First-principles data

GGA-PBEsol run on Ga₄AlN₂P₃, (112̄0)-oriented film, about 7 Å thick, orientation given in the ordered crystal's axes, with antimony in place of the outermost phosphorus finished: avg. NN distance r_NN = 2.093 Å, vertical height h between the lowest and highest atoms = 7.223 Å, nearest-neighbour separation between a substitutional atom and the host film = 2.541 Å
GGA-PBEsol run on ζ′-Au₅Sn, tin-site cobalt (Co_Sn), 1 out of 4 finished: spin polarization near the Fermi level = -27.50 %, total spin magnetic moment of the cell = 1.934 μ_B, largest local magnetic moment (spin contribution) = 1.863 μ_B
DD-r²SCANH run on orthorhombic zinc silicon nitride, silicon-site palladium (Pd_Si), 1 out of 8 finished: theoretical E_gap (HOMO-LUMO) = 1.979 eV, total spin magnetic moment of the cell = 2 μ_B, largest local magnetic moment (spin contribution) = 0.715 μ_B
HSE run on CoCuAl3 (R3m), neutral Al vacancy (next to 9 Al and 3 Cu), 35-atom cell finished: DOS near E_F (about ±0.4 eV) = 0.309 states/eV per atom, spin polarization near the Fermi level = -6.68 %, total spin magnetic moment of the cell = 13 μ_B, largest local magnetic moment (spin contribution) = 1.900 μ_B
optB88-vdW run on trigonal Pt₄S₂Se₅Te (P3m1) finished: DOS near E_F (about ±0.4 eV) = 0.270 states/eV per atom
HSEsol run on tetragonal Hf₂TaIr (110) (P4/mmm), 6.9 Å thick film (remark: doubtful) finished: DOS near E_F (about ±0.2 eV) = 0.942 states/eV per atom
MEAM (force field) run on rhombohedral Fe₆MnCo₂ (R3̄) finished: transverse wave speed c_T in a polycrystalline solid = 3.102 km/s, θ_D from the mean sound velocity = 455.9 K
vdW-DF-cx run on Pt8Te7Se (R3m) (remark: doubtful: it includes the strain energy of another functional's geometry) finished: mixing enthalpy with respect to R3̄m PtTe and R3̄m PtSe = 2.543 meV/atom